DFT results

Formula, Symmetry, Case, Method, Remark, Result
(100)-oriented InAg2Au3 surface, #59, thickness t = 9.6 Å, hybrid DFT (HSE06), -, D(E) averaged from about 0.2 eV below to about 0.2 eV above E_F 0.269 states/eV per atom
(10-10)-oriented Ag3RhCa4 surface, #166, thickness t = 5.8 Å, HSEsol, -, D(E) averaged from about 0.2 eV below to about 0.2 eV above E_F 0.419 states/eV per atom
(010)-oriented MoTa3 surface, #11, thickness t = 9.2 Å, hybrid DFT (HSE06), -, D(E) averaged from about 0.2 eV below to about 0.2 eV above E_F 0.723 states/eV per atom
(10-11)-oriented Ni6HfSi6 surface, #191, thickness t = 7.4 Å, DFT (PBEsol), -, D(E) averaged from about 0.2 eV below to about 0.2 eV above E_F 0.666 states/eV per atom
(110)-oriented Zn2PdTa surface, #123, thickness t = 4.1 Å, r²SCAN+SOC, "doubtful: the k-mesh, or the interpolation on it, may be too coarse", D(E) averaged from about 0.2 eV below to about 0.2 eV above E_F 0.651 states/eV per atom
MnGaSi, I4/mmm, "(101) surface, 8.7 Å film", DFT (r2SCAN), doubtful, D(E) averaged from about 0.2 eV below to about 0.2 eV above E_F 0.350 states/eV per atom; spin polarization around the Fermi energy 29.56 %; maximum local spin moment 3.883 μ_B
Co2Ni8Zn, C2/m, "(100) surface, 12.2 Å film", DFT (PBEsol), -, D(E) averaged from about 0.2 eV below to about 0.2 eV above E_F 1.274 states/eV per atom; spin polarization around the Fermi energy -70.39 %; maximum local spin moment 1.985 μ_B
(100)-oriented Pd2La2Mg3 surface, #12, thickness t = 4.8 Å, hybrid DFT (HSE06), -, D(E) averaged from about 0.2 eV below to about 0.2 eV above E_F 0.745 states/eV per atom